First-principles data

formula, symmetry, system, method, remark, mean density of states in a window of roughly ±0.2 eV centred on E_F [states/eV per atom]
lanthanum hexaboride (LaB₆), "Pm3̄m, cubic", -, rSCAN, -, 0.117
CaTiIrAl, P4/nmm, -1.5% biaxial strain in the (110) plane, LAK, "doubtful: the average over energy may be far from the value at the Fermi level itself, and can even change the other way", 0.182